{"compound": "BN", "space_group": "F-43m, no. 216", "system": "Ti_B center, charge 0, spin 1/2, about D2d symmetry, nucleus: B with 4 N at 1.52 to 1.58 Å, 2.62 Å from the atom with the most spin, mean of 8 alike", "method": "HSE06 hybrid DFT", "remark": "in a test radical the isotropic part was over 25% off the all-electron value", "¹¹B isotropic HFCC [MHz]": 11.9, "¹¹B anisotropic hyperfine constant b (A∥ = a + 2b) [MHz]": 1.40}